## ScZn–ZnTe (001) interface
r²SCAN results
interface energy E_int: -0.11 J m-2

## Ni3Si–Si (110) interface, with B segregation
r²SCAN results
interface energy E_int: 0.64 J m-2

## TiSi2–Si (111) interface, with F segregation
r²SCAN results
interface energy E_int: 0.51 J m-2

## Y3Si5 on 6H-SiC(000-1)
r²SCAN results
interface energy E_int: 1.90 J m-2

## TiSi on Si(001)
r²SCAN results
interface energy E_int: 1.55 J m-2

## ErAu on β-Ga2O3(-201)
r²SCAN results
interface energy E_int: -4.23 J m-2

## IrGa on 4H-SiC(000-1)
r²SCAN results
interface energy E_int: 1.00 J m-2

## α-FeSi2–CdS (10-10) interface
r²SCAN results
interface energy E_int: 1.79 J m-2

## LaPb3–Ge (111) interface
r²SCAN results
interface energy E_int: 0.10 J m-2

## NbSi2–O-terminated diamond (111) interface
r²SCAN results
interface energy E_int: -2.80 J m-2

## NiSi–AlGaN2 (10-10) interface
r²SCAN results
interface energy E_int: 1.17 J m-2

## VB2–Si (100) interface
r²SCAN results
interface energy E_int: 1.77 J m-2

## RhTe–GaN (0001) interface
r²SCAN results
interface energy E_int: 1.54 J m-2

## TiAl on InAlP2(110)
r²SCAN results
interface energy E_int: -0.54 J m-2

## V3Ge–CdS (0001) interface
r²SCAN results
interface energy E_int: 0.27 J m-2

## PtSi–CdSe (000-1) interface
r²SCAN results
interface energy E_int: 0.77 J m-2